Computed values

Within EAM (force field), Zr<sub>2</sub>PdNi<sub>3</sub>Al<sub>2</sub> (P3m1, #156) is found to have a bulk modulus B of 115 GPa.